Calculated properties

Formula, Space group, Case, Method, Remark, Result
am-InGaZnO4, -, "Ga atom (bonded to 4 O; 3.20 Å from the defect) at an O vacancy holding one H (charge -1; as H on metal; the missing O was bonded to 3 In and 1 Zn; nearest metals Zn at 1.6 Å, In at 2.0 Å, In at 2.3 Å, In at 2.5 Å and Ga at 3.6 Å)", HSE06 on r2SCAN geometries, "such values missed their lab check; a learned potential made the glass; metals trap two of the electrons, and in HSE06 such forms are almost never as stable as charge +1", ⁷¹Ga quadrupole coupling constant (C_Q) -12.5 MHz
reaction C2H5* + O* → C2H4* + OH* on the Ru(0001) surface, -, -, rev-vdW-DF2, not checked against measurements, ΔrE for separately adsorbed species 0.27 eV
α-cristobalite SiO2(101) with 4.9 single silanols per nm², -, "ordered monolayer of the aminosilane C14H16F17NSi (O-H* + R-SiMe2(NMe2) → O-SiMe2R* + HNMe2, R = 1H,1H,2H,2H-perfluorodecyl), 2.45 molecules per nm², 2 per cell", rev-vdW-DF2, -, "tail gauche bond count 0 per cell; mean number of surface anchoring bonds 1 per molecule; avg. bond length, adsorbate Si to substrate O 1.67 Å"
HfO2, No. 14, "baddeleyite form, lattice parameters a < b < c, monoclinic angle β = 100°, under (011)[100] shear stress only", DFT-r2SCAN, this method missed its lab check; the functionals may not fail in the same way, theoretical shear strength normalised by the shear modulus 0.101